First-principles data

compound & space group & functional & hole mass (harmonic mean over directions) [m_e] \\
\hline
Cs3RbAu2P2 & Pm, #6 & LDA & 0.881 \\